Calculated properties

Calculations on loss of a C atom from CH2C(C)CH* to the Ru(10-11) surface, leaving CH2CCH* + C* with optB88-vdW//rev-vdW-DF2 (remark: the same calculation in rev-vdW-DF2 missed its lab check) yield an Ea from the adsorbed reactant of 1.20 eV.

With RPBE//rev-vdW-DF2, we obtain for Mo(CH3)F5(ads) → MoF5(ads) + CH3(ads) on Mo(321) (remark: further bonds break past the saddle) an Ea from the adsorbed reactant of 0.00 eV.

With rev-vdW-DF2, we obtain for H atom transfer from adsorbed SiHI3 to the Si-terminated Mo3Si(110) surface, leaving SiI3* (remark: this method missed its lab check; it probably has a faster way to split; only an estimate, as no saddle converged) an Ea from the adsorbed reactant of 0.84 eV and an apparent activation energy relative to the gas-phase reactant of -1.46 eV.

Calculations on the surface reaction NiI* ⟶ Ni* + I* on the Ni/Si-terminated NiSi(111) slab with rev-vdW-DF2 (remark: this method missed its lab check) yield an Ea from the adsorbed reactant of 0.42 eV.